Simulation summary

crystal & symmetry & method & result \\
\hline
palladium trichloride & C2/c & r²SCAN+rVV10 & mean atomic volume 22.1 Å³ per atom \\
PmPt6Bi & Fm-3m & r2SCAN & heat of formation -0.45 eV per atom \\
jacutingaite-type HgPd$_2$Se$_3$ & - & r2SCAN & mean atomic volume 21.2 Å³ per atom \\
FeCrWO6 & Cmmm & PBE & mean atomic volume 10.7 Å³ per atom \\